Task: estimate the r²SCAN+U result for FePdIrO$_{6}$ (P$\bar{3}$1c, trigonal).
Answer: average QTAIM atomic volume of Fe 7.0 Å^3, average QTAIM atomic volume of Pd 11.8 Å^3, average QTAIM atomic volume of Ir 10.9 Å^3 and average QTAIM atomic volume of O 10.7 Å^3

Q: What does r²SCAN give for HfNb (Imma, orthorhombic)?
A: The average QTAIM atomic volume of Hf is 18.3 Å^3 and the average QTAIM atomic volume of Nb is 21.8 Å^3.

Q: What does r²SCAN+U give for Zn4MnO5 (Cm)?
A: The average QTAIM atomic volume of Zn is 10.6 Å^3, the average QTAIM atomic volume of Mn is 11.6 Å^3 and the average QTAIM atomic volume of O is 13.4 Å^3.

Q: What does r²SCAN+rVV10 give for magnesium fluoroborate (Mg(BF$_{4}$)$_{2}$) (C2/c, monoclinic)?
A: The average QTAIM atomic volume of Mg is 4.7 Å^3, the average QTAIM atomic volume of B is 1.0 Å^3 and the average QTAIM atomic volume of F is 14.7 Å^3.

Q: What does r²SCAN+rVV10 give for Rb$_{6}$HCl$_{2}$F$_{3}$ (C2/m, monoclinic)?
A: The average QTAIM atomic volume of Rb is 27.8 Å^3, the average QTAIM atomic volume of H is 22.9 Å^3, the average QTAIM atomic volume of Cl is 36.1 Å^3 and the average QTAIM atomic volume of F is 19.2 Å^3.

Q: What does r²SCAN give for Rb$_{2}$Hf$_{3}$OF$_{12}$ (R$\bar{3}$m, rhombohedral)?
A: The average QTAIM atomic volume of Rb is 25.5 Å^3, the average QTAIM atomic volume of Hf is 9.3 Å^3, the average QTAIM atomic volume of O is 12.7 Å^3 and the average QTAIM atomic volume of F is 13.5 Å^3.

Task: estimate the r²SCAN+rVV10 result for BiScBr$_{6}$ (C2, monoclinic).
Answer: average QTAIM atomic volume of Bi 21.7 Å^3, average QTAIM atomic volume of Sc 10.4 Å^3 and average QTAIM atomic volume of Br 38.1 Å^3

Q: What does r²SCAN give for Sc$_{12}$MgIn$_{3}$ (P4/mmm, tetragonal)?
A: The average QTAIM atomic volume of Sc is 18.5 Å^3, the average QTAIM atomic volume of Mg is 26.4 Å^3 and the average QTAIM atomic volume of In is 40.6 Å^3.

Q: What does r²SCAN+U give for Ba$_{5}$V$_{5}$O$_{14}$ (P1, triclinic)?
A: The average QTAIM atomic volume of Ba is 22.3 Å^3, the average QTAIM atomic volume of V is 7.8 Å^3 and the average QTAIM atomic volume of O is 13.5 Å^3.

Q: What does r²SCAN give for Mg$_{14}$CrSn (Amm2, orthorhombic)?
A: The average QTAIM atomic volume of Mg is 14.3 Å^3, the average QTAIM atomic volume of Cr is 49.5 Å^3 and the average QTAIM atomic volume of Sn is 48.9 Å^3.

Q: What does r²SCAN give for Ca$_{3}$MgZn$_{3}$ (C2/m, monoclinic)?
A: The average QTAIM atomic volume of Ca is 17.1 Å^3, the average QTAIM atomic volume of Mg is 12.4 Å^3 and the average QTAIM atomic volume of Zn is 39.0 Å^3.

Task: estimate the r²SCAN+rVV10 result for TlPdSe (C2/m, monoclinic).
Answer: average QTAIM atomic volume of Tl 27.4 Å^3, average QTAIM atomic volume of Pd 18.1 Å^3 and average QTAIM atomic volume of Se 26.5 Å^3

Q: What does r²SCAN give for Y$_{6}$PtAs$_{2}$Se$_{3}$ (C2/m, monoclinic)?
A: The average QTAIM atomic volume of Y is 15.7 Å^3, the average QTAIM atomic volume of Pt is 35.3 Å^3, the average QTAIM atomic volume of As is 33.0 Å^3 and the average QTAIM atomic volume of Se is 32.7 Å^3.

Task: estimate the r²SCAN result for V$_{2}$Cr$_{4}$C$_{3}$P$_{3}$ (C2/c, monoclinic).
Answer: average QTAIM atomic volume of V 8.3 Å^3, average QTAIM atomic volume of Cr 8.4 Å^3, average QTAIM atomic volume of C 10.5 Å^3 and average QTAIM atomic volume of P 16.4 Å^3

Task: estimate the r²SCAN+rVV10 result for C$_{13}$H$_{13}$NO$_{4}$ (P$\bar{1}$, triclinic).
Answer: average QTAIM atomic volume of C 9.4 Å^3, average QTAIM atomic volume of H 5.1 Å^3, average QTAIM atomic volume of O 16.5 Å^3 and average QTAIM atomic volume of N 13.0 Å^3

Task: estimate the r²SCAN+rVV10 result for Cs3Nd2SmS6 (C2/m).
Answer: average QTAIM atomic volume of Cs 36.3 Å^3, average QTAIM atomic volume of Nd 19.4 Å^3, average QTAIM atomic volume of Sm 18.2 Å^3 and average QTAIM atomic volume of S 33.5 Å^3

Q: What does r²SCAN+rVV10 give for Na$_{3}$LaNd$_{2}$S$_{6}$ (C2/m, monoclinic)?
A: The average QTAIM atomic volume of Na is 9.5 Å^3, the average QTAIM atomic volume of La is 20.9 Å^3, the average QTAIM atomic volume of Nd is 19.0 Å^3 and the average QTAIM atomic volume of S is 34.3 Å^3.

Q: What does r²SCAN give for La$_{2}$Pd$_{3}$AgGe$_{4}$ (P$\bar{4}$m2, tetragonal)?
A: The average QTAIM atomic volume of La is 21.9 Å^3, the average QTAIM atomic volume of Pd is 20.5 Å^3, the average QTAIM atomic volume of Ag is 19.4 Å^3 and the average QTAIM atomic volume of Ge is 18.4 Å^3.

Task: estimate the r²SCAN+rVV10 result for CsCd$_{2}$Zn$_{2}$As$_{3}$ (P4mm, tetragonal).
Answer: average QTAIM atomic volume of Cs 36.9 Å^3, average QTAIM atomic volume of Cd 20.5 Å^3, average QTAIM atomic volume of Zn 15.6 Å^3 and average QTAIM atomic volume of As 30.3 Å^3

Task: estimate the r²SCAN result for V$_{3}$FeGa$_{2}$ (Cmmm, orthorhombic).
Answer: average QTAIM atomic volume of V 11.8 Å^3, average QTAIM atomic volume of Fe 14.6 Å^3 and average QTAIM atomic volume of Ga 16.1 Å^3

Task: estimate the r²SCAN+U+rVV10 result for Fe3(O2)4(PO4)2 (P-1).
Answer: average QTAIM atomic volume of Fe 10.8 Å^3, average QTAIM atomic volume of P 2.8 Å^3 and average QTAIM atomic volume of O 15.4 Å^3

Q: What does r²SCAN give for Ti$_{2}$Ru$_{5}$B$_{4}$ (Pbam, orthorhombic)?
A: The average QTAIM atomic volume of Ti is 9.2 Å^3, the average QTAIM atomic volume of Ru is 14.7 Å^3 and the average QTAIM atomic volume of B is 7.5 Å^3.

Task: estimate the r²SCAN result for YMgGa2 (P4/mmm).
Answer: average QTAIM atomic volume of Y 16.6 Å^3, average QTAIM atomic volume of Mg 7.5 Å^3 and average QTAIM atomic volume of Ga 28.5 Å^3

Q: What does r²SCAN give for Y$_{2}$CoGe$_{3}$ (Pmm2, orthorhombic)?
A: The average QTAIM atomic volume of Y is 15.9 Å^3, the average QTAIM atomic volume of Co is 18.2 Å^3 and the average QTAIM atomic volume of Ge is 22.9 Å^3.